Simulation summary

With LAK on r2SCAN geometries, we obtain for a Ga atom (neighbours O at 1.81, 1.81, 1.84 and 1.87 Å; nearest metal Zn at 2.98 Å; 5.05 Å from the defect) at an O vacancy holding one H (charge 0; as H on metal; the missing O was bonded to 1 In, 1 Ga and 2 Zn; nearest metals Ga at 2.0 Å, Zn at 2.2 Å, In at 2.3 Å, Zn at 2.4 Å and In at 3.5 Å) in InGaZnO<sub>4</sub> with an amorphous structure (remark: a learned potential made the glass; it may ionize in a larger cell; this form is never the stable one in HSE06) a local s spin magnetization inside the PAW sphere of 0.005 electrons, a p component of the local spin magnetization in the PAW sphere of 0.003 electrons and a d component of the site-projected spin magnetisation (PAW sphere) of 0.001 electrons.

With HSE06 on r2SCAN geometries, we obtain for a Ga atom (neighbours O at 1.86, 1.88, 1.89, 2.01 and 2.04 Å; nearest metal Ga at 2.84 Å; 4.55 Å from the defect) at an O vacancy (charge +1; the missing O was bonded to 1 Ga and 2 Zn; nearest metals Ga at 1.6 Å, Zn at 1.9 Å, Zn at 2.1 Å, Ga at 2.9 Å and Zn at 3.4 Å) in a-Ga-Zn-O (cation ratio Ga:Zn = 1:2) (remark: a learned potential made the glass; this form is never the stable one in HSE06) a local s spin magnetization inside the PAW sphere of 0.004 electrons, a p component of the local spin magnetization in the PAW sphere of 0.005 electrons and a d component of the site-projected spin magnetisation (PAW sphere) of 0.001 electrons.

Calculations on an O atom (neighbours Ga at 1.88 Å (which has 4 O), Ga at 1.97 Å (2 O), In at 2.12 Å (5 O), Zn at 2.31 Å (4 O); 2.64 Å from the defect) at an O vacancy holding one H (charge 0; as H on metal; the missing O was bonded to 1 In, 1 Ga and 1 Zn; nearest metals Ga at 2.1 Å, Zn at 2.2 Å, In at 2.5 Å, Zn at 3.0 Å and Zn at 3.5 Å) in amorphous In-Ga-Zn oxide (In:Ga:Zn = 4:2:3) with LAK on r2SCAN geometries (remark: a learned potential made the glass; it may ionize in a larger cell; this form is never the stable one in HSE06) yield a local s spin magnetization inside the PAW sphere of 0.004 electrons and a p component of the local spin magnetization in the PAW sphere of 0.048 electrons.

With HSE06 on r2SCAN geometries, we obtain for an O atom (neighbours Ga at 1.82 Å (which has 3 O), Zn at 1.93 Å (5 O), Zn at 1.94 Å (4 O); 2.26 Å from the defect) at an O vacancy holding one H (charge 0; as H on metal; the missing O was bonded to 2 Ga and 2 Zn; nearest metals Ga at 1.8 Å, Zn at 1.8 Å, Zn at 2.5 Å, Ga at 2.6 Å and Zn at 3.3 Å) in amorphous 1:1:4 indium-gallium-zinc oxide (remark: a learned potential made the glass; it may ionize in a larger cell; this form is never the stable one in HSE06) a local s spin magnetization inside the PAW sphere of 0.004 electrons and a p component of the local spin magnetization in the PAW sphere of 0.082 electrons.

With DFT (r2SCAN), we obtain for a Zn atom (neighbours O at 1.92, 1.95, 1.98 and 2.09 Å; nearest metal Ga at 3.07 Å; 2.68 Å from the defect) at an O vacancy with one H 3.4 Å away (charge 0; as H on metal; the missing O was bonded to 1 In, 2 Ga and 1 Zn; the metals nearest to the vacant site are In at 1.8 Å, Zn at 2.0 Å, Ga at 2.5 Å, Ga at 3.2 Å and Ga at 3.3 Å) in amorphous In-Ga-Zn oxide (In:Ga:Zn = 1:2:1) (remark: a learned potential made the glass; this form is never the stable one in HSE06) a local s spin magnetization inside the PAW sphere of 0.004 electrons, a p component of the local spin magnetization in the PAW sphere of 0.004 electrons and a d component of the site-projected spin magnetisation (PAW sphere) of 0.004 electrons.

With HSE06 on r2SCAN geometries, we obtain for a Zn atom (neighbours O at 1.88, 1.93 and 1.94 Å; nearest metal Ga at 2.84 Å; 2.52 Å from the defect) at an O vacancy (charge +1; the missing O was bonded to 2 Ga and 1 Zn; nearest metals Ga at 1.9 Å, Zn at 2.5 Å, Zn at 2.9 Å, Ga at 3.2 Å and Ga at 3.5 Å) in amorphous Ga-Zn oxide (Ga:Zn = 2:1) (remark: a learned potential made the glass; this form is never the stable one in HSE06) a local s spin magnetization inside the PAW sphere of 0.007 electrons, a p component of the local spin magnetization in the PAW sphere of 0.007 electrons and a d component of the site-projected spin magnetisation (PAW sphere) of 0.008 electrons.

With LAK on r2SCAN geometries, we obtain for an In atom (neighbours O at 2.12, 2.13, 2.14, 2.17 and 2.17 Å; nearest metal Zn at 2.97 Å; 5.96 Å from the defect) at an O vacancy holding one H (charge 0; as H on metal; the missing O was bonded to 1 In and 3 Zn; nearest metals Zn at 1.8 Å, Zn at 2.3 Å, Zn at 2.3 Å, In at 3.1 Å and Zn at 3.6 Å) in amorphous 2:1:2 indium-gallium-zinc oxide (remark: a learned potential made the glass; this form is never the stable one in HSE06) a local s spin magnetization inside the PAW sphere of 0.002 electrons, a p component of the local spin magnetization in the PAW sphere of 0.002 electrons and a d component of the site-projected spin magnetisation (PAW sphere) of 0.001 electrons.

With LAK on r2SCAN geometries, we obtain for an O atom (neighbours Ga at 1.82 Å (which has 3 O), Ga at 1.88 Å (4 O), Ga at 2.00 Å (5 O); 1.69 Å from the defect) at an O vacancy holding one H (charge 0; as H on metal; the missing O was bonded to 3 Ga; nearest metals Ga at 1.9 Å, Ga at 1.9 Å, Ga at 2.5 Å, Ga at 3.3 Å and Ga at 3.5 Å) in a-In-Ga-O (cation ratio In:Ga = 1:5) (remark: a learned potential made the glass; this form is never the stable one in HSE06) a local s spin magnetization inside the PAW sphere of 0.008 electrons and a p component of the local spin magnetization in the PAW sphere of 0.083 electrons.